First-principles data

| compound | symmetry | functional | computed band gap [eV] |
|---|---|---|---|
| YInV2O8 | I-4, #82 | HSE06 | 3.6 |